Computed values

Q: What does r²SCAN give for polar orthorhombic (space group No. 29) ZrO2 co-substituted with La (3.12% of cation sites) and Ga (3.12% of cation sites) plus compensating O-site vacancies (1.56% of O sites) (zero stress, single Zr30LaGaO63 SQS cell, homogeneous polarization switching with polar and spacer layers interchanged) (remark: the same calculation in r2SCAN+rVV10 missed its lab check; real films switch at far lower fields)?
A: The intrinsic coercive field from the path's steepest slope (forward) is 8.3 MV/cm and the intrinsic coercive field from the path's steepest slope (backward) is 6.1 MV/cm.

Task: estimate the GGA-PBEsol result for polar orthorhombic (Pca21) Hf0.5Zr0.5O2 with Sc on 6.25% of the cation sites and compensating vacancies on 1.56% of the O sites ((001) film at +2% biaxial strain, one quasi-random Hf15Zr15Sc2O63 cell, uniform polarization reversal with oxygen crossing the cation planes, through Pbcm) (remark: the same calculation in r2SCAN+rVV10 missed its lab check; real films switch at far lower fields).
Answer: intrinsic coercive field from the path's steepest slope (forward) 16.4 MV/cm and intrinsic coercive field from the path's steepest slope (backward) 16.1 MV/cm

Task: estimate the LDA result for wurtzite AlN with La on 8.33% of the cation sites, with the dopants filling adjacent basal planes in turn (stress-free, Al44La4N48 cell, uniform polarization reversal through the layered hexagonal structure) (remark: the same calculation in r2SCAN+rVV10 missed its lab check; real films switch at far lower fields).
Answer: intrinsic coercive field from the path's steepest slope (forward) 30.1 MV/cm and intrinsic coercive field from the path's steepest slope (backward) 30.0 MV/cm

Task: estimate the r2SCAN+rVV10 result for polar orthorhombic (Pca21) ZrO2 with La on 6.25% of the cation sites, Ge on 3.12% of the cation sites and compensating vacancies on 1.56% of the O sites (stress-free, one quasi-random Zr29La2GeO63 cell, uniform polarization reversal with the polar and spacer layers swapping roles) (remark: this method missed its lab check; includes an atom's hop to another site; real films switch at far lower fields).
Answer: intrinsic coercive field from the path's steepest slope (forward) 13.4 MV/cm and intrinsic coercive field from the path's steepest slope (backward) 6.6 MV/cm

Task: estimate the r2SCAN+rVV10 result for germanium-doped Hf0.5Zr0.5O2 in the polar Pca2_1 phase, Ge on 6.25% of cation sites (0% biaxially strained (111) film, disorder represented by a single Hf15Zr15Ge2O64 SQS, concerted polarization flip along the tetragonal pathway) (remark: this method missed its lab check; real films switch at far lower fields).
Answer: intrinsic coercive field from the path's steepest slope (forward) 8.2 MV/cm and intrinsic coercive field from the path's steepest slope (backward) 8.9 MV/cm

Task: estimate the r²SCAN result for polar orthorhombic HfO2 (space group Pca2_1) with compensating V_O on 1.56% of O sites and Y on 6.25% of cation sites, the dopants filling adjacent cation planes normal to the b axis in turn (free of stress, Hf30Y2O63 per cell, coherent 180° polarization switching through the tetragonal (t) phase) (remark: the same calculation in r2SCAN+rVV10 missed its lab check; real films switch at far lower fields).
Answer: intrinsic coercive field from the path's steepest slope (forward) 15.8 MV/cm and intrinsic coercive field from the path's steepest slope (backward) 12.8 MV/cm

Q: What does r2SCAN+rVV10 give for Hf0.5Zr0.5O2, polar orthorhombic phase (Pca21) ((111) film with εxx = εyy = -2% in the film plane, one Hf16Zr16O64 SQS supercell, homogeneous reversal, former spacer layers carrying the polarization afterwards and former polar layers acting as spacers) (remark: this method missed its lab check; real films switch at far lower fields)?
A: The intrinsic coercive field from the path's steepest slope (forward) is 11.9 MV/cm and the intrinsic coercive field from the path's steepest slope (backward) is 11.5 MV/cm.

Task: estimate the r2SCAN+rVV10 result for Sr-substituted polar orthorhombic ZrO2 with Sr on 3.12% of cation sites and 1.56% of the O sites vacant to compensate it (0% biaxially strained (001) film, disorder represented by a single Zr31SrO63 SQS, concerted polarization flip along the tetragonal pathway) (remark: this method missed its lab check; real films switch at far lower fields).
Answer: intrinsic coercive field from the path's steepest slope (forward) 8.4 MV/cm and intrinsic coercive field from the path's steepest slope (backward) 4.4 MV/cm

Q: What does r²SCAN give for calcium- and hafnium-codoped wurtzite GaN, with 8.33% and 8.33% of cation sites occupied, respectively (zero external stress, single Ga40Ca4Hf4N48 SQS cell, concerted ferroelectric switching via layered hexagonal geometry) (remark: the same calculation in r2SCAN+rVV10 missed its lab check; real films switch at far lower fields)?
A: The intrinsic coercive field from the path's steepest slope (forward) is 32.6 MV/cm and the intrinsic coercive field from the path's steepest slope (backward) is 28.8 MV/cm.

Task: estimate the r2SCAN+rVV10 result for AlN in the wurtzite structure (ε = +1% (biaxial), (0001) film, collective wurtzite-to-wurtzite inversion via the layered-hexagonal geometry) (remark: this method missed its lab check; real films switch at far lower fields).
Answer: intrinsic coercive field from the path's steepest slope (forward) 35.4 MV/cm and intrinsic coercive field from the path's steepest slope (backward) 35.5 MV/cm

Task: estimate the GGA-PBEsol result for Ca-substituted polar orthorhombic HfO2 with Ca on 3.12% of cation sites and 1.56% of the O sites vacant to compensate it (+1% biaxially strained (111) film, disorder represented by a single Hf31CaO63 SQS, concerted polarization flip along the tetragonal pathway) (remark: the same calculation in r2SCAN+rVV10 missed its lab check; the tetragonal structure is no minimum here, so the path may pass by others; real films switch at far lower fields).
Answer: intrinsic coercive field from the path's steepest slope (forward) 14.3 MV/cm and intrinsic coercive field from the path's steepest slope (backward) 11.4 MV/cm

Q: What does LDA give for wurtzite GaN with 20.8% Sc on the cation sublattice (zero external stress, single Ga38Sc10N48 SQS cell, concerted ferroelectric switching via layered hexagonal geometry) (remark: the same calculation in r2SCAN+rVV10 missed its lab check; real films switch at far lower fields)?
A: The intrinsic coercive field from the path's steepest slope (forward) is 27.7 MV/cm and the intrinsic coercive field from the path's steepest slope (backward) is 27.8 MV/cm.

Q: What does LDA give for Hf0.5Zr0.5O2 in the polar orthorhombic Pca2_1 structure with Y replacing 6.25% of the cations and O vacancies on 1.56% (compensating) and 3.12% (uncompensated) of the O sites (zero stress, single Hf15Zr15Y2O61 SQS cell, homogeneous polarization switching with polar and spacer layers interchanged) (remark: the same calculation in r2SCAN+rVV10 missed its lab check; the saddle didn't fully converge; an electronic state is unsure; real films switch at far lower fields)?
A: The intrinsic coercive field from the path's steepest slope (forward) is 8.4 MV/cm and the intrinsic coercive field from the path's steepest slope (backward) is 7.6 MV/cm.

Q: What does LDA give for Gd-substituted polar orthorhombic ZrO2 with Gd on 6.25% of cation sites and 1.56% of the O sites vacant to compensate it ((001) film with εxx = εyy = -1% in the film plane, one Zr30Gd2O63 SQS supercell, homogeneous reversal, former spacer layers carrying the polarization afterwards and former polar layers acting as spacers) (remark: the same calculation in r2SCAN+rVV10 missed its lab check; real films switch at far lower fields)?
A: The intrinsic coercive field from the path's steepest slope (forward) is 8.0 MV/cm and the intrinsic coercive field from the path's steepest slope (backward) is 5.6 MV/cm.

Q: What does GGA-PBEsol give for polar orthorhombic (Pca21) Hf0.5Zr0.5O2 with uncompensated vacancies on 3.12% of the O sites (stress-free, one quasi-random Hf16Zr16O62 cell, uniform polarization reversal with oxygen crossing the cation planes, through Pbcm) (remark: the same calculation in r2SCAN+rVV10 missed its lab check; real films switch at far lower fields)?
A: The intrinsic coercive field from the path's steepest slope (forward) is 14.6 MV/cm and the intrinsic coercive field from the path's steepest slope (backward) is 14.4 MV/cm.

Task: estimate the r²SCAN result for titanium-doped HfO2 in the polar Pca2_1 phase, Ti on 3.12% of cation sites (cell relaxed to zero stress, single Hf31TiO64 SQS, all units switched together through Pbcm, oxygen penetrating the cation planes) (remark: the same calculation in r2SCAN+rVV10 missed its lab check; real films switch at far lower fields).
Answer: intrinsic coercive field from the path's steepest slope (forward) 17.7 MV/cm and intrinsic coercive field from the path's steepest slope (backward) 17.7 MV/cm

Q: What does r2SCAN+rVV10 give for polar orthorhombic (Pca21) Hf0.5Zr0.5O2 with Ga on 3.12% of the cation sites and F on 1.56% of the anion sites (stress-free, one quasi-random Zr16Hf15GaO63F cell, uniform polarization reversal with the polar and spacer layers swapping roles) (remark: this method missed its lab check; another path to the same state is lower; real films switch at far lower fields)?
A: The intrinsic coercive field from the path's steepest slope (forward) is 16.1 MV/cm and the intrinsic coercive field from the path's steepest slope (backward) is 14.7 MV/cm.

Task: estimate the GGA-PBEsol result for polar orthorhombic (Pca21) HfO2 with Ce on 12.5% of the cation sites, with the dopants clustered on neighbouring sites (stress-free, Hf28Ce4O64 cell, uniform polarization reversal through the tetragonal structure) (remark: the same calculation in r2SCAN+rVV10 missed its lab check; real films switch at far lower fields).
Answer: intrinsic coercive field from the path's steepest slope (forward) 13.4 MV/cm and intrinsic coercive field from the path's steepest slope (backward) 13.4 MV/cm

Task: estimate the r2SCAN+rVV10 result for titanium-doped Hf0.5Zr0.5O2 in the polar Pca2_1 phase, Ti on 6.25% of cation sites (-2% biaxially strained (001) film, disorder represented by a single Hf15Zr15Ti2O64 SQS, concerted polarization flip along the tetragonal pathway) (remark: this method missed its lab check; real films switch at far lower fields).
Answer: intrinsic coercive field from the path's steepest slope (forward) 13.9 MV/cm and intrinsic coercive field from the path's steepest slope (backward) 15.8 MV/cm

Task: estimate the GGA-PBEsol result for polar orthorhombic (Pca21) HfO2 with Mg on 3.12% of the cation sites and compensating vacancies on 1.56% of the O sites ((001) film at -2% biaxial strain, one quasi-random Hf31MgO63 cell, uniform polarization reversal with oxygen crossing the cation planes, through Pbcm) (remark: the same calculation in r2SCAN+rVV10 missed its lab check; real films switch at far lower fields).
Answer: intrinsic coercive field from the path's steepest slope (forward) 20.2 MV/cm and intrinsic coercive field from the path's steepest slope (backward) 21.3 MV/cm

Task: estimate the r2SCAN+rVV10 result for polar orthorhombic (Pca21) Hf0.5Zr0.5O2 with Y on 6.25% of the cation sites and compensating vacancies on 1.56% of the O sites ((111) film at +2% biaxial strain, one quasi-random Hf15Zr15Y2O63 cell, uniform polarization reversal with the polar and spacer layers swapping roles) (remark: this method missed its lab check; real films switch at far lower fields).
Answer: intrinsic coercive field from the path's steepest slope (forward) 7.6 MV/cm and intrinsic coercive field from the path's steepest slope (backward) 5.9 MV/cm

Task: estimate the GGA-PBEsol result for wurtzite GaN with 16.7% Sc on the cation sublattice (biaxially strained (-2%) (0001) film, single Ga40Sc8N48 SQS, coherent polarization reversal through the layered hexagonal phase) (remark: the same calculation in r2SCAN+rVV10 missed its lab check; real films switch at far lower fields).
Answer: intrinsic coercive field from the path's steepest slope (forward) 41.1 MV/cm and intrinsic coercive field from the path's steepest slope (backward) 42.1 MV/cm

Task: estimate the r²SCAN result for Sb-substituted polar orthorhombic Hf0.5Zr0.5O2 with Sb on 18.8% of cation sites and 4.69% of the O sites vacant to compensate it (cell relaxed to zero stress, single Hf13Zr13Sb6O61 SQS, all units switched together through Pbcm, oxygen penetrating the cation planes) (remark: the same calculation in r2SCAN+rVV10 missed its lab check; real films switch at far lower fields).
Answer: intrinsic coercive field from the path's steepest slope (forward) 16.4 MV/cm and intrinsic coercive field from the path's steepest slope (backward) 13.0 MV/cm

Q: What does GGA-PBEsol give for ZrO2 in the polar orthorhombic Pca2_1 structure with Al replacing 6.25% of the cations and O vacancies on 1.56% (compensating) and 1.56% (uncompensated) of the O sites (cell relaxed to zero stress, single Zr30Al2O62 SQS, all units switched together through Pbcm, oxygen penetrating the cation planes) (remark: the same calculation in r2SCAN+rVV10 missed its lab check; real films switch at far lower fields)?
A: The intrinsic coercive field from the path's steepest slope (forward) is 15.4 MV/cm and the intrinsic coercive field from the path's steepest slope (backward) is 12.8 MV/cm.

Task: estimate the GGA-PBEsol result for wurtzite GaN with Sc on 41.7% of the cation sites ((0001) film at -3% biaxial strain, one quasi-random Ga28Sc20N48 cell, uniform polarization reversal through the layered hexagonal structure) (remark: the same calculation in r2SCAN+rVV10 missed its lab check; real films switch at far lower fields).
Answer: intrinsic coercive field from the path's steepest slope (forward) 33.8 MV/cm and intrinsic coercive field from the path's steepest slope (backward) 32.8 MV/cm

Q: What does r²SCAN give for Er-substituted polar orthorhombic ZrO2 with Er on 6.25% of cation sites and 1.56% of the O sites vacant to compensate it (zero stress, one Zr30Er2O63 SQS supercell, coherent switching path through the t-phase) (remark: the same calculation in r2SCAN+rVV10 missed its lab check; real films switch at far lower fields)?
A: The intrinsic coercive field from the path's steepest slope (forward) is 7.5 MV/cm and the intrinsic coercive field from the path's steepest slope (backward) is 6.0 MV/cm.

Q: What does GGA-PBEsol give for wurtzite GaN with Yb on 25% of the cation sites (stress-free, one quasi-random Ga36Yb12N48 cell, uniform polarization reversal through the layered hexagonal structure) (remark: the same calculation in r2SCAN+rVV10 missed its lab check; real films switch at far lower fields)?
A: The intrinsic coercive field from the path's steepest slope (forward) is 25.6 MV/cm and the intrinsic coercive field from the path's steepest slope (backward) is 24.6 MV/cm.

Q: What does r2SCAN+rVV10 give for Sb-substituted polar orthorhombic Hf0.5Zr0.5O2 with Sb on 6.25% of cation sites and 1.56% of the O sites vacant to compensate it (zero stress, one Hf15Zr15Sb2O63 SQS supercell, coherent switching path through the t-phase) (remark: this method missed its lab check; the tetragonal structure is distorted; real films switch at far lower fields)?
A: The intrinsic coercive field from the path's steepest slope (forward) is 19.7 MV/cm and the intrinsic coercive field from the path's steepest slope (backward) is 7.1 MV/cm.

Q: What does GGA-PBEsol give for polar orthorhombic (Pca21) ZrO2 with La on 6.25% of the cation sites and compensating vacancies on 1.56% of the O sites, with the dopants filling adjacent cation planes in turn, normal to the polar phase's b axis (stress-free, Zr30La2O63 cell, uniform polarization reversal with the polar and spacer layers swapping roles) (remark: the same calculation in r2SCAN+rVV10 missed its lab check; real films switch at far lower fields)?
A: The intrinsic coercive field from the path's steepest slope (forward) is 9.8 MV/cm and the intrinsic coercive field from the path's steepest slope (backward) is 7.6 MV/cm.

Q: What does LDA give for polar orthorhombic (Pca21) ZrO2 with Ti on 6.25% of the cation sites ((111) film at +2% biaxial strain, one quasi-random Zr30Ti2O64 cell, uniform polarization reversal with oxygen crossing the cation planes, through Pbcm) (remark: the same calculation in r2SCAN+rVV10 missed its lab check; real films switch at far lower fields)?
A: The intrinsic coercive field from the path's steepest slope (forward) is 14.2 MV/cm and the intrinsic coercive field from the path's steepest slope (backward) is 15.1 MV/cm.

Task: estimate the r²SCAN result for wurtzite AlN with Ga on 33.3% of the cation sites (stress-free, one quasi-random Al32Ga16N48 cell, uniform polarization reversal through the layered hexagonal structure) (remark: the same calculation in r2SCAN+rVV10 missed its lab check; real films switch at far lower fields).
Answer: intrinsic coercive field from the path's steepest slope (forward) 40.5 MV/cm and intrinsic coercive field from the path's steepest slope (backward) 40.5 MV/cm

Task: estimate the GGA-PBEsol result for zinc- and zirconium-codoped wurtzite AlN, with 8.33% and 8.33% of cation sites occupied, respectively (zero external stress, single Al40Zn4Zr4N48 SQS cell, concerted ferroelectric switching via layered hexagonal geometry) (remark: the same calculation in r2SCAN+rVV10 missed its lab check; real films switch at far lower fields).
Answer: intrinsic coercive field from the path's steepest slope (forward) 21.0 MV/cm and intrinsic coercive field from the path's steepest slope (backward) 20.9 MV/cm